Relaxed structures from a DFT study of S on Te's site at the Zn core of the 30° Shockley partial in ZnTe (F-43m)

They can include metastable forms and reference structures, such as a clean host or a free molecule. Learned potentials proposed many of the starting structures, and made any amorphous part.

The defect in the perfect supercell (STe287Zn288), relaxed in r2SCAN:
576
Lattice="22.469 -21.184 0 22.469 21.184 0 0 0 17.2967" pbc="T T T"
Te 22.464 -18.54 -0.001
Zn 24.961 -17.655 -0.002
Te 17.476 -15.011 -0.002
Te 24.965 -15.006 -0.001
Zn 19.972 -14.125 -0.001
Zn 27.463 -14.121 -0.001
Te 12.484 -11.478 0
Te 19.974 -11.476 -0.001
Te 27.467 -11.473 -0.002
Zn 14.98 -10.593 0
Zn 22.47 -10.592 -0.001
Te 14.98 -7.944 0
Te 22.472 -7.943 0
Zn 9.986 -7.063 0
Zn 17.477 -7.06 0
Zn 24.969 -7.061 -0.001
Te 9.984 -4.414 0
Te 17.478 -4.412 0
Te 24.974 -4.412 0
Zn 4.986 -3.532 0
Zn 12.482 -3.53 0
Zn 19.976 -3.528 0
Zn 27.473 -3.532 0
Te 4.99 -0.883 -0.001
Te 12.482 -0.881 0
Te 19.973 -0.879 0
Te 27.466 -0.884 -0.001
Te 42.428 -0.888 -0.002
Zn 7.487 0.001 -0.001
Zn 14.979 0.003 0
Zn 22.471 0.001 0
Te 22.47 2.649 0
Te 29.962 2.644 -0.001
Te 7.489 2.65 -0.001
Te 14.978 2.653 -0.001
Zn 9.985 3.536 -0.001
Zn 17.474 3.539 0
Zn 24.967 3.53 0
Zn 32.461 3.521 0
Te 9.987 6.186 -0.001
Te 17.473 6.189 -0.001
Te 24.966 6.178 0
Te 32.458 6.17 0
Zn 19.972 7.065 -0.001
Zn 27.464 7.059 0
Zn 34.953 7.058 0
Te 12.483 9.724 -0.002
Te 19.97 9.713 -0.001
Te 27.462 9.708 0
Zn 22.468 10.593 0
Zn 29.96 10.588 0
Te 22.465 13.24 -0.001
Te 29.958 13.237 0
Zn 17.465 14.13 0.002
Zn 24.962 14.121 -0.001
Te 24.956 16.77 -0.001
Te 36.196 -4.41 2.1
Zn 31.254 -3.535 2.137
Zn 33.724 -0.043 2.137
Te 16.214 9.737 2.145
Te 21.19 16.773 2.145
Zn 21.219 -17.654 2.162
Te 21.222 -15.006 2.161
Te 28.71 -15.005 2.161
Zn 16.228 -14.127 2.16
Zn 23.718 -14.122 2.161
Te 16.229 -11.477 2.161
Te 23.721 -11.473 2.161
Te 31.207 -11.473 2.162
Zn 11.235 -10.594 2.162
Zn 18.725 -10.592 2.161
Zn 26.218 -10.59 2.16
Zn 33.702 -10.585 2.163
Te 11.235 -7.946 2.162
Te 18.726 -7.944 2.162
Te 26.221 -7.941 2.16
Te 33.706 -7.94 2.158
Zn 13.732 -7.061 2.162
Zn 21.223 -7.06 2.162
Zn 28.719 -7.059 2.16
Zn 36.205 -7.053 2.158
Te 6.236 -4.415 2.162
Te 13.731 -4.413 2.162
Te 21.226 -4.411 2.163
Te 28.745 -4.412 2.15
Zn 8.734 -3.531 2.162
Zn 16.229 -3.529 2.163
Zn 23.724 -3.53 2.162
Zn 38.691 -3.538 2.158
Te 1.24 -0.885 2.16
Te 8.736 -0.882 2.161
Te 16.228 -0.88 2.162
Te 23.721 -0.882 2.162
Te 31.218 -0.89 2.154
Te 38.694 -0.887 2.158
Zn 3.738 -0.002 2.161
Zn 11.233 0.002 2.161
Zn 18.724 0.004 2.163
Zn 26.218 -0.001 2.162
Zn 41.187 -0.001 2.163
Te 3.741 2.646 2.161
Te 26.216 2.647 2.163
Te 33.714 2.616 2.15
Te 41.193 2.647 2.162
Te 11.233 2.652 2.161
Te 18.723 2.654 2.162
Zn 6.238 3.53 2.161
Zn 13.73 3.538 2.161
Zn 21.221 3.533 2.162
Zn 28.714 3.527 2.162
Zn 36.201 3.523 2.16
Te 13.729 6.187 2.16
Te 21.22 6.181 2.162
Te 28.712 6.176 2.163
Te 36.201 6.172 2.161
Zn 8.737 7.063 2.162
Zn 16.221 7.084 2.155
Zn 23.717 7.061 2.163
Zn 31.21 7.055 2.163
Te 23.716 9.71 2.163
Te 31.208 9.704 2.163
Zn 18.718 10.598 2.159
Zn 26.213 10.591 2.163
Te 18.716 13.245 2.158
Te 26.211 13.239 2.162
Zn 21.213 14.126 2.159
Zn 28.709 14.12 2.162
Zn 23.694 17.651 2.155
Te 22.468 -18.536 4.324
Zn 24.964 -17.654 4.324
Te 17.478 -15.006 4.324
Te 24.965 -15.005 4.324
Zn 19.974 -14.122 4.324
Zn 27.462 -14.123 4.324
Te 12.484 -11.479 4.324
Te 19.975 -11.473 4.324
Te 27.463 -11.475 4.324
Zn 14.981 -10.594 4.323
Zn 22.472 -10.59 4.323
Zn 29.959 -10.592 4.324
Te 14.981 -7.945 4.324
Te 22.474 -7.942 4.323
Te 29.962 -7.945 4.323
Zn 9.985 -7.063 4.324
Zn 17.478 -7.06 4.324
Zn 24.972 -7.06 4.323
Zn 32.459 -7.065 4.321
Te 9.983 -4.414 4.324
Te 17.48 -4.411 4.325
Te 24.983 -4.412 4.321
Te 32.465 -4.418 4.319
Te 39.936 -4.412 4.322
Zn 4.982 -3.533 4.322
Zn 12.48 -3.53 4.324
Zn 19.977 -3.528 4.326
Zn 27.485 -3.534 4.315
Zn 34.96 -3.536 4.293
Te 4.988 -0.885 4.323
Te 12.481 -0.881 4.324
Te 19.974 -0.878 4.325
Te 27.472 -0.886 4.321
Te 34.96 -0.891 4.319
Te 42.438 -0.883 4.323
Zn -0.004 0 4.324
Zn 7.485 -0.001 4.323
Zn 14.978 0.004 4.324
Zn 22.472 0.001 4.325
Zn 29.97 -0.007 4.32
Zn 37.454 -0.002 4.321
Te 7.487 2.647 4.323
Te 22.47 2.65 4.325
Te 29.966 2.64 4.321
Te 37.451 2.646 4.323
Te 14.977 2.653 4.323
Zn 9.984 3.531 4.324
Zn 17.472 3.542 4.322
Zn 24.968 3.53 4.325
Zn 32.467 3.51 4.315
Zn 39.946 3.531 4.324
Te 9.985 6.179 4.324
Te 17.469 6.192 4.318
Te 24.966 6.178 4.325
Te 32.461 6.162 4.321
Zn 12.48 7.065 4.324
Zn 19.969 7.066 4.323
Zn 27.464 7.058 4.325
Zn 34.954 7.056 4.323
Te 12.481 9.712 4.323
Te 19.966 9.714 4.321
Te 27.462 9.707 4.325
Zn 14.976 10.6 4.322
Zn 22.464 10.595 4.322
Zn 29.96 10.586 4.326
Te 14.975 13.247 4.322
Te 22.462 13.243 4.321
Te 29.958 13.236 4.325
Zn 17.472 14.125 4.323
Zn 24.96 14.123 4.323
Te 24.951 16.771 4.318
Zn 19.964 17.653 4.321
Zn 21.22 -17.653 6.486
Te 21.221 -15.005 6.486
Te 28.709 -15.006 6.486
Zn 16.23 -14.123 6.486
Zn 23.718 -14.122 6.486
Te 16.23 -11.475 6.486
Te 23.719 -11.474 6.486
Te 31.207 -11.475 6.486
Zn 11.236 -10.596 6.486
Zn 18.727 -10.591 6.486
Zn 26.216 -10.591 6.486
Te 11.235 -7.947 6.486
Te 18.728 -7.942 6.486
Te 26.218 -7.943 6.486
Te 33.704 -7.944 6.486
Zn 13.731 -7.062 6.486
Zn 21.225 -7.059 6.486
Zn 28.715 -7.063 6.486
Zn 36.198 -7.055 6.486
Te 6.231 -4.415 6.486
Te 13.731 -4.413 6.486
Te 21.232 -4.41 6.486
Te 28.723 -4.415 6.486
Te 36.194 -4.409 6.486
Zn 8.73 -3.532 6.486
Zn 16.228 -3.528 6.486
Zn 23.734 -3.531 6.486
Zn 31.22 -3.534 6.486
Zn 38.691 -3.531 6.486
Te 1.244 -0.883 6.486
Te 8.734 -0.884 6.486
Te 16.227 -0.879 6.486
Te 23.724 -0.883 6.486
Te 31.215 -0.888 6.486
Te 38.697 -0.883 6.486
Zn 3.741 -0.001 6.486
Zn 11.231 0 6.486
Zn 18.723 0.008 6.486
Zn 26.223 -0.004 6.486
Zn 33.712 -0.011 6.486
Zn 41.193 0 6.486
Te 3.743 2.647 6.486
Te 11.232 2.649 6.486
Te 26.22 2.645 6.486
Te 33.71 2.637 6.486
Te 41.194 2.648 6.486
Te 18.72 2.658 6.486
Zn 6.24 3.53 6.486
Zn 13.728 3.533 6.486
Zn 21.219 3.534 6.486
Zn 28.719 3.524 6.486
Zn 36.204 3.527 6.486
Te 13.729 6.182 6.486
Te 21.217 6.183 6.486
Te 28.714 6.172 6.486
Te 36.203 6.176 6.486
Zn 31.215 7.046 6.486
Zn 8.737 7.062 6.486
Zn 16.224 7.068 6.486
Zn 23.715 7.063 6.486
Te 16.222 9.717 6.486
Te 23.712 9.712 6.486
Te 31.21 9.698 6.486
Zn 11.234 10.593 6.486
Zn 18.72 10.595 6.486
Zn 26.211 10.592 6.486
Te 18.719 13.243 6.486
Te 26.209 13.241 6.486
Zn 21.216 14.124 6.486
Zn 28.707 14.121 6.486
Te 21.212 16.772 6.486
Zn 23.709 17.652 6.486
Te 22.468 -18.536 8.648
Zn 24.964 -17.654 8.648
Te 17.478 -15.006 8.648
Te 24.965 -15.005 8.648
Zn 19.974 -14.122 8.649
Zn 27.462 -14.123 8.648
Te 12.484 -11.479 8.648
Te 19.975 -11.473 8.649
Te 27.463 -11.475 8.648
Zn 14.981 -10.594 8.649
Zn 22.472 -10.59 8.649
Zn 29.959 -10.592 8.648
Te 14.981 -7.945 8.648
Te 22.474 -7.942 8.649
Te 29.962 -7.945 8.649
Zn 9.985 -7.063 8.648
Zn 17.478 -7.06 8.648
Zn 24.972 -7.06 8.649
Te 9.983 -4.414 8.647
Te 17.48 -4.411 8.647
Zn 12.481 -3.53 8.648
Zn 19.977 -3.528 8.646
Te 4.988 -0.885 8.649
Te 12.481 -0.881 8.648
Te 19.974 -0.878 8.647
Te 42.438 -0.883 8.649
Zn -0.004 0 8.648
Zn 7.485 -0.001 8.649
Zn 14.978 0.004 8.648
Zn 22.472 0.001 8.647
Te 7.487 2.647 8.649
Te 22.47 2.65 8.647
Te 37.451 2.646 8.649
Te 14.977 2.653 8.649
Zn 9.984 3.531 8.649
Zn 24.968 3.53 8.646
Zn 39.946 3.531 8.648
Te 9.985 6.179 8.648
Te 24.966 6.178 8.647
Zn 12.48 7.064 8.648
Zn 19.969 7.066 8.649
Zn 27.464 7.058 8.647
Zn 34.954 7.056 8.649
Te 12.481 9.712 8.649
Te 27.462 9.707 8.647
Zn 22.464 10.595 8.649
Zn 29.96 10.586 8.646
Te 29.958 13.236 8.647
Zn 17.472 14.125 8.649
Zn 24.96 14.123 8.649
Zn 32.459 -7.065 8.651
Te 24.983 -4.412 8.652
Te 32.465 -4.418 8.653
Te 39.937 -4.412 8.65
Zn 4.982 -3.533 8.65
Zn 27.485 -3.534 8.657
Zn 34.96 -3.536 8.678
Te 27.472 -0.886 8.651
Te 34.96 -0.891 8.653
Zn 29.97 -0.007 8.652
Zn 37.454 -0.002 8.651
Te 29.966 2.64 8.65
Zn 17.472 3.542 8.65
Zn 32.467 3.51 8.657
Te 17.469 6.192 8.654
Te 32.461 6.162 8.651
Te 19.966 9.714 8.65
Zn 14.976 10.6 8.65
Te 14.975 13.247 8.65
Te 22.462 13.243 8.65
Te 24.951 16.771 8.654
Zn 19.964 17.653 8.65
Zn 21.219 -17.654 10.81
Te 21.222 -15.006 10.811
Te 28.71 -15.005 10.811
Zn 16.228 -14.127 10.811
Zn 23.718 -14.122 10.811
Te 16.229 -11.477 10.811
Te 23.721 -11.473 10.811
Te 31.207 -11.473 10.81
Zn 11.235 -10.594 10.81
Zn 18.725 -10.592 10.811
Zn 26.218 -10.59 10.812
Zn 33.702 -10.585 10.809
Te 11.235 -7.946 10.81
Te 18.726 -7.944 10.81
Te 26.221 -7.942 10.812
Te 33.706 -7.94 10.814
Zn 13.732 -7.061 10.81
Zn 21.223 -7.06 10.81
Zn 28.718 -7.059 10.812
Zn 36.205 -7.053 10.815
Te 6.236 -4.415 10.81
Te 13.731 -4.413 10.81
Te 21.226 -4.411 10.809
Te 28.745 -4.412 10.822
Zn 8.734 -3.531 10.81
Zn 16.229 -3.529 10.809
Zn 23.724 -3.53 10.81
Zn 31.254 -3.535 10.835
Zn 38.691 -3.538 10.814
Te 1.24 -0.885 10.812
Te 8.736 -0.882 10.811
Te 16.228 -0.88 10.81
Te 23.721 -0.882 10.81
Te 31.218 -0.89 10.818
Te 38.694 -0.887 10.814
Zn 3.738 -0.002 10.811
Zn 11.232 0.002 10.811
Zn 18.724 0.004 10.809
Zn 26.219 -0.001 10.81
Zn 33.724 -0.043 10.835
Zn 41.187 -0.001 10.809
Te 3.741 2.646 10.811
Te 26.216 2.647 10.809
Te 33.714 2.615 10.822
Te 41.193 2.647 10.81
Te 11.233 2.651 10.811
Te 18.723 2.654 10.81
Zn 6.238 3.53 10.811
Zn 13.73 3.537 10.811
Zn 21.221 3.533 10.809
Zn 28.714 3.527 10.81
Zn 36.201 3.523 10.812
Te 13.729 6.187 10.812
Te 21.22 6.181 10.81
Te 28.712 6.176 10.809
Te 36.201 6.172 10.811
Zn 8.737 7.063 10.81
Zn 16.221 7.084 10.817
Zn 23.717 7.061 10.809
Zn 31.21 7.055 10.809
Te 16.214 9.737 10.827
Te 23.716 9.71 10.809
Te 31.209 9.704 10.809
Zn 18.718 10.598 10.813
Zn 26.213 10.591 10.809
Te 18.716 13.245 10.814
Te 26.211 13.239 10.81
Zn 21.213 14.126 10.813
Zn 28.709 14.12 10.81
Te 21.19 16.773 10.827
Zn 23.694 17.651 10.817
Te 36.196 -4.41 10.872
Te 22.464 -18.54 12.973
Zn 24.961 -17.655 12.973
Te 17.476 -15.011 12.973
Te 24.965 -15.006 12.973
Zn 19.972 -14.125 12.973
Zn 27.463 -14.121 12.973
Te 12.484 -11.478 12.972
Te 19.974 -11.476 12.973
Te 27.467 -11.473 12.973
Zn 14.98 -10.593 12.972
Zn 22.47 -10.592 12.973
Zn 29.964 -10.588 12.974
Te 14.98 -7.944 12.972
Te 22.472 -7.943 12.972
Te 29.966 -7.941 12.974
Zn 9.986 -7.063 12.972
Zn 17.477 -7.06 12.972
Zn 24.969 -7.061 12.972
Zn 32.46 -7.056 12.98
Te 9.984 -4.414 12.972
Te 17.478 -4.412 12.972
Te 24.974 -4.412 12.972
Te 32.521 -4.413 13.005
Te 39.881 -4.411 13.008
Zn 4.986 -3.532 12.972
Zn 12.482 -3.53 12.972
Zn 19.976 -3.528 12.972
Zn 27.473 -3.532 12.972
Te 4.99 -0.883 12.973
Te 12.482 -0.881 12.972
Te 19.973 -0.879 12.972
Te 27.466 -0.884 12.973
Te 34.973 -0.945 13.005
Te 42.428 -0.888 12.973
Zn 7.487 0.001 12.973
Zn 14.979 0.003 12.972
Zn 22.471 0.001 12.972
Zn 29.964 -0.004 12.977
Zn 37.444 -0.006 12.98
Zn 44.928 -0.004 12.974
Te 22.47 2.649 12.972
Te 29.962 2.644 12.972
Te 37.448 2.639 12.974
Te 7.489 2.65 12.973
Te 14.978 2.653 12.972
Zn 9.985 3.536 12.973
Zn 17.474 3.539 12.972
Zn 24.967 3.53 12.972
Zn 32.461 3.521 12.972
Zn 39.944 3.524 12.974
Te 9.987 6.186 12.973
Te 17.473 6.189 12.973
Te 24.966 6.178 12.972
Te 32.458 6.17 12.972
Zn 12.483 7.073 12.974
Zn 19.972 7.065 12.972
Zn 27.464 7.059 12.972
Zn 34.953 7.058 12.972
Te 12.483 9.724 12.973
Te 19.97 9.713 12.972
Te 27.462 9.708 12.972
Zn 14.965 10.639 12.994
Zn 22.468 10.593 12.972
Zn 29.96 10.588 12.972
Te 22.465 13.24 12.972
Te 29.958 13.237 12.972
Te 14.956 13.3 13.009
Zn 17.465 14.13 12.971
Zn 24.962 14.121 12.972
Te 24.956 16.77 12.973
Zn 19.924 17.651 12.994
Zn 35.067 -3.612 13.165
Zn 21.205 -17.669 15.134
Te 21.215 -15.017 15.134
Te 28.718 -14.996 15.134
Zn 16.228 -14.125 15.134
Zn 23.712 -14.128 15.134
Te 16.229 -11.476 15.134
Te 23.717 -11.478 15.134
Te 31.229 -11.45 15.134
Zn 11.235 -10.594 15.134
Zn 18.725 -10.592 15.134
Zn 26.214 -10.593 15.134
Zn 33.729 -10.547 15.134
Te 11.235 -7.946 15.134
Te 18.726 -7.943 15.134
Te 26.217 -7.945 15.134
Te 33.748 -7.886 15.134
Zn 13.732 -7.061 15.134
Zn 21.223 -7.06 15.134
Zn 28.715 -7.061 15.134
Zn 36.2 -6.819 15.134
Te 6.237 -4.415 15.134
Te 13.731 -4.413 15.134
Te 21.226 -4.411 15.134
Te 28.721 -4.414 15.134
S 36.2 -4.412 15.134
Zn 38.47 -3.61 15.134
Zn 8.735 -3.531 15.134
Zn 16.229 -3.529 15.134
Zn 23.724 -3.53 15.134
Zn 31.218 -3.539 15.134
Te 1.243 -0.884 15.134
Te 8.736 -0.882 15.134
Te 16.228 -0.88 15.134
Te 23.72 -0.882 15.134
Te 31.214 -0.888 15.134
Te 38.657 -0.943 15.134
Zn 3.741 0.001 15.134
Zn 11.233 0.002 15.134
Zn 18.724 0.005 15.134
Zn 26.217 -0.001 15.134
Zn 33.715 -0.008 15.134
Zn 41.16 -0.039 15.134
Te 3.745 2.65 15.134
Te 26.216 2.647 15.134
Te 33.708 2.638 15.134
Te 41.178 2.619 15.134
Te 11.234 2.651 15.134
Te 18.723 2.654 15.134
Zn 6.242 3.537 15.134
Zn 13.73 3.536 15.134
Zn 21.221 3.533 15.134
Zn 28.713 3.528 15.134
Zn 36.201 3.526 15.134
Te 13.73 6.186 15.134
Te 21.22 6.181 15.134
Te 28.712 6.176 15.134
Te 36.201 6.175 15.134
Zn 8.746 7.081 15.134
Zn 16.224 7.074 15.134
Zn 23.718 7.062 15.134
Zn 31.21 7.054 15.134
Te 16.224 9.726 15.134
Te 23.716 9.71 15.134
Te 31.209 9.704 15.134
Zn 18.724 10.6 15.134
Zn 26.214 10.591 15.134
Te 18.717 13.245 15.134
Te 26.212 13.239 15.134
Zn 21.214 14.12 15.134
Zn 28.709 14.12 15.134
Te 21.205 16.768 15.134
Zn 23.705 17.652 15.134
Zn 35.067 -3.612 17.104
Zn 29.964 -10.588 17.294
Te 29.967 -7.941 17.294
Zn 32.46 -7.056 17.289
Te 32.521 -4.413 17.264
Te 39.881 -4.411 17.26
Te 34.973 -0.945 17.263
Zn 29.964 -0.004 17.292
Zn 37.444 -0.006 17.289
Zn 44.928 -0.004 17.294
Te 37.448 2.639 17.294
Zn 39.944 3.524 17.295
Zn 12.483 7.073 17.294
Zn 14.965 10.639 17.275
Te 14.956 13.3 17.26
Zn 19.924 17.651 17.275
